Relaxed structures from a DFT study of Zr at the (11-23)[1-100] symmetric tilt grain boundary in hcp Ru

They can include metastable forms and reference structures, such as a clean host or a free molecule. Learned potentials proposed many of the starting structures, and made any amorphous part.

A periodic cell (Ru155Zr), relaxed in r2SCAN with the first 21 atoms held:
156
Lattice="7.0255 -5.8839 0 7.0255 5.8839 0 0 0 26.038" pbc="T T T"
Ru 4.684 -3.165 0
Ru 9.367 -3.165 0
Ru 7.025 2.719 0
Ru 1.209 0.243 0.578
Ru 5.892 0.243 0.578
Ru 10.576 0.243 0.578
Ru 6.915 -2.147 1.208
Ru 4.573 3.737 1.208
Ru 9.257 3.737 1.208
Ru 6.079 -4.632 1.687
Ru 3.737 1.252 1.687
Ru 8.42 1.252 1.687
Ru 7.972 -4.632 24.351
Ru 5.631 1.252 24.351
Ru 10.314 1.252 24.351
Ru 7.135 -2.147 24.83
Ru 4.794 3.737 24.83
Ru 9.478 3.737 24.83
Ru 3.475 0.243 25.46
Ru 8.159 0.243 25.46
Ru 12.842 0.243 25.46
Ru 4.514 -1.291 2.027
Ru 9.199 -1.292 2.029
Ru 6.856 4.593 2.026
Ru 8.399 -3.757 2.555
Ru 6.057 2.127 2.554
Ru 10.741 2.126 2.554
Ru 2.164 -0.33 3.074
Ru 6.847 -0.332 3.076
Ru 11.532 -0.332 3.075
Ru 6.058 -2.785 3.589
Ru 3.716 3.097 3.59
Ru 8.4 3.098 3.59
Ru 6.856 -5.279 4.073
Ru 4.515 0.607 4.072
Ru 9.197 0.608 4.073
Ru 3.721 -1.875 4.532
Ru 8.405 -1.876 4.534
Ru 6.063 4.009 4.531
Ru 2.158 1.542 5.026
Ru 6.842 1.542 5.023
Ru 11.525 1.543 5.023
Ru 1.382 -0.925 5.521
Ru 6.066 -0.926 5.518
Ru 10.749 -0.929 5.52
Ru 6.85 -3.406 6.005
Ru 4.507 2.481 6.011
Ru 9.189 2.479 6.01
Ru 3.715 0.001 6.497
Ru 8.397 -0.004 6.501
Ru 13.083 -0.003 6.494
Ru 4.503 -2.48 6.984
Ru 9.187 -2.483 6.995
Ru 6.848 3.398 6.99
Ru 1.379 0.925 7.478
Ru 6.062 0.925 7.48
Ru 10.746 0.926 7.474
Ru 2.151 -1.544 7.971
Ru 6.843 -1.539 7.969
Ru 11.519 -1.546 7.964
Ru 6.053 -4.006 8.44
Ru 3.716 1.865 8.468
Ru 8.395 1.867 8.469
Ru 4.501 -0.607 8.926
Ru 9.186 -0.612 8.915
Ru 6.852 5.27 8.927
Ru 3.705 -3.091 9.401
Ru 8.394 -3.101 9.433
Ru 6.059 2.788 9.404
Ru 2.158 0.32 9.928
Ru 6.824 0.321 9.939
Ru 11.528 0.326 9.918
Ru 6.027 -2.131 10.433
Ru 10.732 -2.123 10.441
Ru 8.396 3.749 10.455
Ru 6.825 -4.651 10.881
Ru 4.52 1.303 10.935
Ru 9.187 1.287 10.976
Ru 3.73 -1.255 11.334
Ru 8.4 -1.229 11.306
Ru 6.058 4.627 11.329
Ru 4.511 -3.767 11.786
Ru 9.303 -3.755 11.822
Ru 6.911 2.163 11.806
Ru 10.576 -0.273 12.42
Ru 1.198 -0.243 12.432
Ru 5.885 -0.202 12.437
Zr 7.023 -2.89 13.02
Ru 4.686 3.148 13.017
Ru 9.358 3.148 13.022
Ru 3.47 -0.274 13.62
Ru 8.158 -0.206 13.604
Ru 12.849 -0.246 13.607
Ru 4.743 -3.757 14.217
Ru 7.133 2.16 14.231
Ru 9.534 -3.769 14.253
Ru 10.314 -1.256 14.705
Ru 5.646 -1.229 14.732
Ru 7.986 4.625 14.71
Ru 4.858 1.286 15.064
Ru 9.524 1.301 15.102
Ru 7.219 -4.652 15.159
Ru 3.315 -2.123 15.599
Ru 8.019 -2.131 15.607
Ru 5.651 3.749 15.584
Ru 2.516 0.327 16.122
Ru 7.221 0.322 16.101
Ru 11.887 0.32 16.111
Ru 5.651 -3.101 16.605
Ru 10.34 -3.091 16.637
Ru 7.987 2.789 16.634
Ru 4.859 -0.611 17.123
Ru 9.545 -0.607 17.113
Ru 7.194 5.27 17.113
Ru 7.993 -4.005 17.599
Ru 5.652 1.868 17.57
Ru 10.33 1.865 17.57
Ru 2.526 -1.548 18.074
Ru 7.203 -1.54 18.07
Ru 11.895 -1.545 18.068
Ru 3.3 0.926 18.564
Ru 7.985 0.924 18.558
Ru 12.667 0.925 18.56
Ru 4.86 -2.483 19.043
Ru 7.2 3.397 19.048
Ru 9.545 -2.48 19.054
Ru 0.965 -0.003 19.545
Ru 5.651 -0.003 19.537
Ru 10.333 0.001 19.542
Ru 7.198 -3.407 20.033
Ru 4.859 2.478 20.029
Ru 9.542 2.479 20.028
Ru 3.3 -0.93 20.518
Ru 7.983 -0.928 20.52
Ru 12.668 -0.926 20.518
Ru 2.525 1.543 21.015
Ru 7.208 1.541 21.016
Ru 11.891 1.542 21.012
Ru 5.645 -1.875 21.505
Ru 10.33 -1.873 21.507
Ru 7.988 4.009 21.508
Ru 7.194 -5.279 21.965
Ru 4.852 0.607 21.965
Ru 9.534 0.607 21.966
Ru 7.993 -2.784 22.449
Ru 5.65 3.099 22.448
Ru 10.335 3.098 22.448
Ru 2.52 -0.332 22.963
Ru 7.204 -0.332 22.962
Ru 11.888 -0.331 22.964
Ru 5.652 -3.757 23.483
Ru 3.311 2.125 23.484
Ru 7.994 2.127 23.485
Ru 4.852 -1.293 24.011
Ru 9.537 -1.292 24.014
Ru 7.195 4.592 24.014

A periodic cell (Ru155Zr), relaxed in r2SCAN with the first 21 atoms held:
156
Lattice="7.0255 -5.8839 0 7.0255 5.8839 0 0 0 26.038" pbc="T T T"
Ru 4.684 -3.165 0
Ru 9.367 -3.165 0
Ru 7.025 2.719 0
Ru 1.209 0.243 0.578
Ru 5.892 0.243 0.578
Ru 10.576 0.243 0.578
Ru 6.915 -2.147 1.208
Ru 4.573 3.737 1.208
Ru 9.257 3.737 1.208
Ru 6.079 -4.632 1.687
Ru 3.737 1.252 1.687
Ru 8.42 1.252 1.687
Ru 7.972 -4.632 24.351
Ru 5.631 1.252 24.351
Ru 10.314 1.252 24.351
Ru 7.135 -2.147 24.83
Ru 4.794 3.737 24.83
Ru 9.478 3.737 24.83
Ru 3.475 0.243 25.46
Ru 8.159 0.243 25.46
Ru 12.842 0.243 25.46
Ru 4.515 -1.285 2.028
Ru 9.198 -1.285 2.027
Ru 6.856 4.6 2.025
Ru 8.402 -3.747 2.554
Ru 6.06 2.137 2.554
Ru 10.744 2.136 2.554
Ru 2.165 -0.319 3.075
Ru 6.848 -0.319 3.075
Ru 11.532 -0.32 3.075
Ru 6.061 -2.773 3.59
Ru 3.719 3.113 3.588
Ru 8.4 3.113 3.588
Ru 6.858 -5.254 4.072
Ru 4.518 0.624 4.075
Ru 9.2 0.627 4.073
Ru 3.724 -1.854 4.532
Ru 8.409 -1.853 4.531
Ru 6.067 4.032 4.528
Ru 2.162 1.566 5.021
Ru 6.844 1.566 5.021
Ru 11.526 1.57 5.024
Ru 1.388 -0.898 5.518
Ru 6.07 -0.902 5.522
Ru 10.754 -0.901 5.519
Ru 6.852 -3.375 6.006
Ru 4.513 2.505 6.005
Ru 9.197 2.509 6.006
Ru 3.725 0.029 6.503
Ru 8.404 0.036 6.5
Ru 13.086 0.028 6.503
Ru 4.509 -2.45 6.988
Ru 9.183 -2.441 6.984
Ru 6.854 3.439 6.985
Ru 1.383 0.959 7.467
Ru 6.067 0.966 7.476
Ru 10.751 0.958 7.479
Ru 2.161 -1.509 7.969
Ru 6.839 -1.496 7.973
Ru 11.528 -1.504 7.971
Ru 3.72 1.916 8.421
Ru 6.065 -3.972 8.462
Ru 8.415 1.914 8.455
Ru 9.193 -0.565 8.94
Ru 6.849 5.321 8.924
Ru 4.516 -0.57 8.96
Ru 3.714 -3.047 9.419
Ru 8.393 -3.044 9.413
Ru 6.073 2.844 9.402
Ru 2.174 0.391 9.908
Ru 6.869 0.391 9.924
Ru 11.53 0.387 9.923
Ru 6.071 -2.117 10.439
Ru 10.737 -2.068 10.444
Ru 8.404 3.821 10.408
Ru 4.477 1.371 10.835
Ru 6.858 -4.559 10.959
Ru 9.184 1.317 10.975
Ru 8.432 -1.241 11.347
Ru 6.031 4.706 11.335
Ru 3.657 -1.206 11.351
Ru 4.589 -3.668 11.815
Ru 9.279 -3.696 11.808
Ru 6.963 2.324 11.813
Ru 1.234 -0.236 12.384
Ru 10.615 -0.223 12.402
Zr 5.864 -0.127 12.496
Ru 7.034 -2.839 13.036
Ru 4.672 3.056 12.978
Ru 9.351 3.086 13.023
Ru 8.165 -0.378 13.676
Ru 12.809 -0.349 13.695
Ru 3.342 -0.376 13.771
Ru 4.793 -3.806 14.232
Ru 9.481 -3.802 14.232
Ru 7.146 2.086 14.229
Ru 10.368 -1.294 14.695
Ru 8.005 4.598 14.707
Ru 5.638 -1.328 14.768
Ru 7.194 -4.664 15.075
Ru 4.836 1.204 15.091
Ru 9.539 1.225 15.082
Ru 3.294 -2.2 15.604
Ru 7.985 -2.193 15.58
Ru 5.637 3.68 15.576
Ru 7.199 0.278 16.128
Ru 11.881 0.271 16.137
Ru 2.497 0.284 16.165
Ru 5.646 -3.15 16.636
Ru 3.3 2.747 16.626
Ru 7.989 2.743 16.632
Ru 9.532 -0.653 17.099
Ru 4.843 -0.647 17.128
Ru 7.185 5.226 17.106
Ru 7.978 -4.055 17.584
Ru 5.644 1.829 17.58
Ru 10.322 1.822 17.587
Ru 2.519 -1.586 18.078
Ru 7.202 -1.586 18.068
Ru 11.885 -1.59 18.067
Ru 3.298 0.887 18.569
Ru 7.978 0.883 18.558
Ru 12.662 0.884 18.562
Ru 4.854 -2.52 19.057
Ru 9.538 -2.516 19.05
Ru 7.196 3.368 19.052
Ru 0.959 -0.031 19.543
Ru 5.646 -0.031 19.548
Ru 10.328 -0.033 19.539
Ru 7.193 -3.434 20.032
Ru 4.854 2.448 20.031
Ru 9.535 2.446 20.033
Ru 3.296 -0.954 20.523
Ru 7.981 -0.955 20.518
Ru 12.664 -0.957 20.521
Ru 2.52 1.518 21.016
Ru 7.204 1.518 21.015
Ru 11.888 1.517 21.015
Ru 5.643 -1.897 21.506
Ru 10.327 -1.897 21.504
Ru 7.985 3.987 21.504
Ru 7.19 -5.295 21.969
Ru 4.849 0.588 21.97
Ru 9.533 0.587 21.967
Ru 5.649 3.086 22.45
Ru 7.991 -2.798 22.45
Ru 10.332 3.085 22.451
Ru 2.516 -0.344 22.964
Ru 7.201 -0.344 22.962
Ru 11.884 -0.345 22.963
Ru 5.652 -3.768 23.484
Ru 3.31 2.117 23.486
Ru 7.994 2.116 23.484
Ru 4.85 -1.299 24.012
Ru 9.534 -1.299 24.012
Ru 7.193 4.585 24.012

A periodic cell (Ru155Zr), relaxed in r2SCAN with the first 21 atoms held:
156
Lattice="7.0255 -5.8839 0 7.0255 5.8839 0 0 0 26.038" pbc="T T T"
Ru 4.684 -3.165 0
Ru 9.367 -3.165 0
Ru 7.025 2.719 0
Ru 1.209 0.243 0.578
Ru 5.892 0.243 0.578
Ru 10.576 0.243 0.578
Ru 6.915 -2.147 1.208
Ru 4.573 3.737 1.208
Ru 9.257 3.737 1.208
Ru 6.079 -4.632 1.687
Ru 3.737 1.252 1.687
Ru 8.42 1.252 1.687
Ru 7.972 -4.632 24.351
Ru 5.631 1.252 24.351
Ru 10.314 1.252 24.351
Ru 7.135 -2.147 24.83
Ru 4.794 3.737 24.83
Ru 9.478 3.737 24.83
Ru 3.475 0.243 25.46
Ru 8.159 0.243 25.46
Ru 12.842 0.243 25.46
Ru 4.514 -1.293 2.028
Ru 9.197 -1.291 2.029
Ru 6.855 4.592 2.027
Ru 8.396 -3.759 2.554
Ru 6.055 2.126 2.554
Ru 10.738 2.124 2.554
Ru 2.16 -0.334 3.076
Ru 6.845 -0.332 3.073
Ru 11.527 -0.332 3.074
Ru 6.054 -2.787 3.588
Ru 3.712 3.096 3.59
Ru 8.396 3.101 3.589
Ru 6.851 -5.278 4.071
Ru 4.509 0.605 4.073
Ru 9.194 0.606 4.068
Ru 3.715 -1.874 4.533
Ru 8.398 -1.878 4.53
Ru 6.055 4.006 4.532
Ru 2.151 1.539 5.023
Ru 6.834 1.543 5.022
Ru 11.518 1.54 5.024
Ru 1.374 -0.931 5.515
Ru 6.057 -0.93 5.517
Ru 10.741 -0.932 5.521
Ru 6.839 -3.404 6.009
Ru 4.495 2.475 6.013
Ru 9.183 2.471 6.014
Ru 3.705 -0.005 6.499
Ru 8.388 -0.003 6.497
Ru 13.078 -0.002 6.496
Ru 4.495 -2.487 6.987
Ru 9.18 -2.477 6.983
Ru 6.836 3.396 6.978
Ru 1.367 0.926 7.473
Ru 6.047 0.915 7.468
Ru 10.733 0.924 7.475
Ru 6.821 -1.551 7.965
Ru 2.134 -1.548 7.97
Ru 11.506 -1.546 7.95
Ru 6.047 -4.017 8.469
Ru 3.693 1.865 8.476
Ru 8.39 1.861 8.455
Ru 4.498 -0.614 8.94
Ru 9.172 -0.619 8.929
Ru 6.837 5.279 8.934
Ru 8.369 -3.095 9.415
Ru 6.033 2.792 9.397
Ru 10.719 2.788 9.415
Ru 2.151 0.278 9.889
Ru 6.809 0.335 9.887
Ru 11.514 0.334 9.915
Ru 10.737 -2.105 10.398
Ru 8.382 3.736 10.443
Ru 6.041 -2.157 10.475
Ru 4.532 1.255 10.936
Ru 6.743 -4.676 10.959
Ru 9.203 1.298 10.973
Ru 3.686 -1.239 11.341
Ru 8.306 -1.156 11.295
Ru 6.015 4.589 11.325
Ru 4.53 -3.749 11.816
Ru 6.908 2.122 11.795
Zr 9.249 -3.733 11.933
Ru 1.178 -0.36 12.377
Ru 5.897 -0.267 12.421
Ru 10.57 -0.307 12.375
Ru 6.99 -2.709 13.009
Ru 9.368 3.115 13.038
Ru 4.779 3.124 13.119
Ru 3.452 -0.278 13.649
Ru 8.17 -0.252 13.618
Ru 12.824 -0.262 13.604
Ru 4.791 -3.739 14.234
Ru 7.154 2.149 14.237
Ru 9.571 -3.714 14.384
Ru 5.656 -1.242 14.721
Ru 10.357 -1.232 14.699
Ru 8.004 4.644 14.716
Ru 7.212 -4.596 15.03
Ru 4.883 1.264 15.09
Ru 9.546 1.294 15.086
Ru 3.321 -2.133 15.6
Ru 7.997 -2.114 15.599
Ru 5.675 3.75 15.609
Ru 2.543 0.314 16.141
Ru 7.222 0.336 16.121
Ru 11.906 0.332 16.109
Ru 5.673 -3.098 16.616
Ru 8.007 2.792 16.628
Ru 10.37 -3.075 16.675
Ru 4.868 -0.613 17.114
Ru 9.554 -0.602 17.107
Ru 7.21 5.282 17.109
Ru 7.999 -4.006 17.574
Ru 5.663 1.874 17.584
Ru 10.345 1.87 17.579
Ru 2.539 -1.545 18.073
Ru 7.223 -1.545 18.063
Ru 11.911 -1.543 18.074
Ru 3.313 0.924 18.573
Ru 7.998 0.926 18.564
Ru 12.681 0.928 18.559
Ru 4.873 -2.478 19.049
Ru 9.551 -2.48 19.06
Ru 7.214 3.407 19.052
Ru 0.977 0.003 19.54
Ru 5.661 0.001 19.542
Ru 10.343 0.002 19.542
Ru 7.21 -3.403 20.028
Ru 4.868 2.481 20.034
Ru 9.551 2.479 20.032
Ru 3.309 -0.929 20.521
Ru 7.99 -0.925 20.521
Ru 12.676 -0.925 20.521
Ru 2.533 1.544 21.017
Ru 7.216 1.546 21.015
Ru 11.9 1.543 21.013
Ru 5.653 -1.874 21.505
Ru 10.335 -1.872 21.508
Ru 7.994 4.012 21.506
Ru 7.2 -5.274 21.966
Ru 4.858 0.609 21.967
Ru 9.541 0.61 21.967
Ru 7.997 -2.783 22.45
Ru 5.655 3.1 22.451
Ru 10.339 3.098 22.451
Ru 2.524 -0.331 22.964
Ru 7.208 -0.331 22.964
Ru 11.891 -0.329 22.964
Ru 5.655 -3.757 23.484
Ru 3.313 2.127 23.486
Ru 7.996 2.127 23.484
Ru 4.854 -1.293 24.012
Ru 9.538 -1.292 24.014
Ru 7.197 4.592 24.013

A periodic cell (Ru155Zr), relaxed in r2SCAN with the first 21 atoms held:
156
Lattice="7.0255 -5.8839 0 7.0255 5.8839 0 0 0 26.038" pbc="T T T"
Ru 4.684 -3.165 0
Ru 9.367 -3.165 0
Ru 7.025 2.719 0
Ru 1.209 0.243 0.578
Ru 5.892 0.243 0.578
Ru 10.576 0.243 0.578
Ru 6.915 -2.147 1.208
Ru 4.573 3.737 1.208
Ru 9.257 3.737 1.208
Ru 6.079 -4.632 1.687
Ru 3.737 1.252 1.687
Ru 8.42 1.252 1.687
Ru 7.972 -4.632 24.351
Ru 5.631 1.252 24.351
Ru 10.314 1.252 24.351
Ru 7.135 -2.147 24.83
Ru 4.794 3.737 24.83
Ru 9.478 3.737 24.83
Ru 3.475 0.243 25.46
Ru 8.159 0.243 25.46
Ru 12.842 0.243 25.46
Ru 4.519 -1.291 2.028
Ru 9.202 -1.289 2.028
Ru 6.861 4.593 2.028
Ru 8.404 -3.757 2.556
Ru 6.062 2.13 2.554
Ru 10.745 2.129 2.552
Ru 2.17 -0.328 3.076
Ru 6.854 -0.33 3.077
Ru 11.538 -0.329 3.074
Ru 6.067 -2.783 3.592
Ru 3.727 3.101 3.592
Ru 8.408 3.102 3.587
Ru 6.868 -5.27 4.072
Ru 4.528 0.61 4.072
Ru 9.21 0.611 4.069
Ru 3.734 -1.869 4.532
Ru 8.417 -1.871 4.533
Ru 6.076 4.014 4.532
Ru 2.171 1.549 5.019
Ru 6.856 1.542 5.027
Ru 11.54 1.548 5.02
Ru 1.397 -0.926 5.526
Ru 6.083 -0.924 5.526
Ru 10.765 -0.92 5.52
Ru 6.866 -3.401 6.014
Ru 4.523 2.485 6.008
Ru 9.208 2.485 6.014
Ru 3.735 0.002 6.492
Ru 8.416 0.013 6.493
Ru 13.101 0.006 6.497
Ru 4.527 -2.482 6.992
Ru 9.204 -2.472 6.989
Ru 6.87 3.408 6.988
Ru 1.403 0.931 7.473
Ru 6.089 0.931 7.466
Ru 10.772 0.936 7.47
Ru 2.171 -1.539 7.964
Ru 6.873 -1.535 7.99
Ru 11.542 -1.526 7.963
Ru 6.079 -4.003 8.477
Ru 3.737 1.888 8.458
Ru 8.427 1.868 8.474
Ru 4.539 -0.595 8.925
Ru 9.224 -0.598 8.922
Ru 6.875 5.281 8.937
Ru 3.74 -3.071 9.405
Ru 8.416 -3.13 9.405
Ru 6.076 2.813 9.408
Ru 2.18 0.31 9.905
Ru 11.531 0.337 9.933
Ru 6.857 0.359 9.902
Ru 10.833 -2.153 10.43
Ru 6.056 -2.128 10.435
Ru 8.403 3.772 10.448
Ru 4.558 1.306 10.935
Ru 9.255 1.369 10.931
Ru 6.895 -4.582 10.986
Ru 3.734 -1.238 11.335
Ru 6.064 4.654 11.346
Zr 8.442 -1.309 11.49
Ru 9.33 -3.867 11.825
Ru 4.601 -3.697 11.806
Ru 6.949 2.14 11.806
Ru 1.214 -0.302 12.418
Ru 10.664 -0.197 12.432
Ru 5.836 -0.2 12.458
Ru 4.671 3.146 13.006
Ru 9.376 3.113 13.026
Ru 6.973 -2.852 13.096
Ru 12.874 -0.251 13.638
Ru 3.432 -0.3 13.652
Ru 7.989 -0.282 13.803
Ru 9.439 -3.76 14.231
Ru 7.105 2.169 14.23
Ru 4.752 -3.753 14.251
Ru 5.636 -1.259 14.719
Ru 10.262 -1.276 14.679
Ru 7.969 4.622 14.715
Ru 7.183 -4.617 15.129
Ru 4.827 1.276 15.061
Ru 9.519 1.269 15.065
Ru 7.968 -2.161 15.61
Ru 3.276 -2.146 15.604
Ru 5.618 3.749 15.585
Ru 2.496 0.32 16.125
Ru 11.846 0.308 16.11
Ru 7.161 0.33 16.158
Ru 5.62 -3.114 16.632
Ru 10.312 -3.102 16.621
Ru 7.968 2.785 16.626
Ru 4.829 -0.62 17.107
Ru 9.515 -0.617 17.105
Ru 7.17 5.265 17.11
Ru 7.967 -4.03 17.597
Ru 5.615 1.865 17.574
Ru 10.302 1.859 17.569
Ru 2.501 -1.557 18.069
Ru 7.186 -1.557 18.077
Ru 11.869 -1.551 18.066
Ru 3.282 0.918 18.563
Ru 7.963 0.913 18.567
Ru 12.644 0.917 18.558
Ru 9.526 -2.487 19.049
Ru 4.837 -2.489 19.05
Ru 7.179 3.394 19.052
Ru 0.947 -0.007 19.544
Ru 5.63 -0.005 19.541
Ru 10.312 -0.005 19.539
Ru 7.18 -3.413 20.034
Ru 4.842 2.472 20.029
Ru 9.525 2.473 20.03
Ru 3.284 -0.932 20.518
Ru 7.968 -0.935 20.52
Ru 12.653 -0.934 20.518
Ru 2.511 1.538 21.015
Ru 7.195 1.537 21.016
Ru 11.878 1.537 21.012
Ru 5.633 -1.877 21.506
Ru 10.318 -1.878 21.504
Ru 7.976 4.004 21.505
Ru 7.183 -5.282 21.967
Ru 4.842 0.604 21.966
Ru 9.525 0.604 21.966
Ru 7.983 -2.788 22.449
Ru 5.641 3.097 22.448
Ru 10.326 3.095 22.448
Ru 2.513 -0.335 22.962
Ru 7.196 -0.335 22.963
Ru 11.88 -0.335 22.962
Ru 5.648 -3.759 23.484
Ru 3.306 2.124 23.484
Ru 7.99 2.124 23.485
Ru 4.849 -1.294 24.011
Ru 9.533 -1.294 24.011
Ru 7.192 4.591 24.013

A periodic cell (Ru155Zr), relaxed in r2SCAN with the first 21 atoms held:
156
Lattice="7.0255 -5.8839 0 7.0255 5.8839 0 0 0 26.038" pbc="T T T"
Ru 4.684 -3.165 0
Ru 9.367 -3.165 0
Ru 7.025 2.719 0
Ru 1.209 0.243 0.578
Ru 5.892 0.243 0.578
Ru 10.576 0.243 0.578
Ru 6.915 -2.147 1.208
Ru 4.573 3.737 1.208
Ru 9.257 3.737 1.208
Ru 6.079 -4.632 1.687
Ru 3.737 1.252 1.687
Ru 8.42 1.252 1.687
Ru 7.972 -4.632 24.351
Ru 5.631 1.252 24.351
Ru 10.314 1.252 24.351
Ru 7.135 -2.147 24.83
Ru 4.794 3.737 24.83
Ru 9.478 3.737 24.83
Ru 3.475 0.243 25.46
Ru 8.159 0.243 25.46
Ru 12.842 0.243 25.46
Ru 4.514 -1.289 2.027
Ru 9.197 -1.29 2.029
Ru 6.857 4.591 2.031
Ru 8.397 -3.756 2.556
Ru 6.056 2.131 2.557
Ru 10.74 2.13 2.554
Ru 2.16 -0.327 3.076
Ru 6.844 -0.327 3.075
Ru 11.526 -0.327 3.076
Ru 6.052 -2.78 3.588
Ru 3.711 3.102 3.59
Ru 8.394 3.104 3.589
Ru 6.851 -5.271 4.073
Ru 4.51 0.615 4.076
Ru 9.193 0.615 4.072
Ru 3.714 -1.869 4.531
Ru 8.399 -1.872 4.537
Ru 6.058 4.016 4.53
Ru 2.15 1.545 5.029
Ru 6.834 1.543 5.034
Ru 11.519 1.55 5.025
Ru 1.374 -0.922 5.524
Ru 6.059 -0.922 5.529
Ru 10.744 -0.921 5.519
Ru 6.843 -3.394 6.008
Ru 4.5 2.485 6.006
Ru 9.181 2.488 6.009
Ru 3.705 0.004 6.503
Ru 8.388 0.005 6.501
Ru 13.076 0.01 6.503
Ru 4.488 -2.46 6.979
Ru 9.176 -2.47 6.98
Ru 6.835 3.412 6.992
Ru 1.36 0.935 7.489
Ru 6.056 0.932 7.474
Ru 10.736 0.944 7.474
Ru 2.134 -1.54 7.983
Ru 6.825 -1.549 7.993
Ru 11.512 -1.524 7.976
Ru 6.039 -3.996 8.451
Ru 3.701 1.884 8.457
Ru 8.388 1.87 8.469
Ru 4.485 -0.586 8.929
Ru 9.183 -0.591 8.923
Ru 6.836 5.275 8.937
Ru 3.701 -3.08 9.404
Ru 8.397 -3.077 9.396
Ru 6.048 2.791 9.405
Ru 2.143 0.34 9.914
Ru 6.833 0.338 9.919
Ru 11.476 0.336 9.917
Ru 6.001 -2.067 10.448
Ru 10.735 -2.117 10.435
Ru 8.364 3.771 10.454
Ru 4.525 1.3 10.941
Ru 9.162 1.267 10.976
Zr 6.757 -4.562 11.195
Ru 8.388 -1.275 11.33
Ru 3.656 -1.195 11.345
Ru 6.028 4.561 11.368
Ru 9.341 -3.717 11.832
Ru 4.379 -3.646 11.84
Ru 6.91 2.124 11.814
Ru 1.255 -0.278 12.446
Ru 10.594 -0.271 12.393
Ru 5.884 -0.239 12.439
Ru 4.676 3.059 13.046
Ru 9.286 3.147 13.019
Ru 7.175 -2.62 13.172
Ru 8.186 -0.208 13.585
Ru 12.81 -0.394 13.688
Ru 3.489 -0.285 13.662
Ru 4.905 -3.774 14.168
Ru 9.486 -3.749 14.264
Ru 7.138 2.13 14.251
Ru 10.349 -1.253 14.701
Ru 5.658 -1.248 14.726
Ru 8.008 4.606 14.736
Ru 7.212 -4.645 15.021
Ru 4.866 1.263 15.091
Ru 9.575 1.285 15.061
Ru 3.353 -2.163 15.561
Ru 8.014 -2.139 15.63
Ru 5.66 3.725 15.617
Ru 2.541 0.304 16.128
Ru 7.227 0.323 16.116
Ru 11.9 0.313 16.117
Ru 5.668 -3.112 16.617
Ru 3.323 2.776 16.63
Ru 8.014 2.768 16.629
Ru 4.866 -0.628 17.113
Ru 9.557 -0.615 17.104
Ru 7.206 5.258 17.12
Ru 7.998 -4.028 17.562
Ru 5.662 1.85 17.582
Ru 10.346 1.862 17.574
Ru 2.539 -1.558 18.059
Ru 7.216 -1.565 18.071
Ru 11.903 -1.557 18.072
Ru 3.31 0.915 18.56
Ru 7.998 0.909 18.56
Ru 12.677 0.913 18.558
Ru 4.871 -2.492 19.046
Ru 9.549 -2.491 19.047
Ru 7.212 3.393 19.051
Ru 0.976 -0.013 19.539
Ru 5.657 -0.008 19.543
Ru 10.342 -0.009 19.539
Ru 7.209 -3.417 20.025
Ru 4.864 2.47 20.029
Ru 9.55 2.469 20.027
Ru 3.307 -0.938 20.516
Ru 7.991 -0.937 20.518
Ru 12.676 -0.936 20.518
Ru 2.531 1.535 21.011
Ru 7.214 1.533 21.011
Ru 11.899 1.535 21.012
Ru 5.652 -1.881 21.504
Ru 10.333 -1.88 21.504
Ru 7.993 4.001 21.503
Ru 7.198 -5.281 21.966
Ru 4.856 0.601 21.967
Ru 9.541 0.603 21.965
Ru 7.996 -2.79 22.448
Ru 5.655 3.095 22.449
Ru 10.339 3.094 22.447
Ru 2.523 -0.336 22.961
Ru 7.207 -0.335 22.963
Ru 11.89 -0.336 22.96
Ru 5.654 -3.761 23.483
Ru 3.312 2.123 23.483
Ru 7.996 2.124 23.482
Ru 4.854 -1.294 24.011
Ru 9.537 -1.294 24.012
Ru 7.195 4.589 24.011
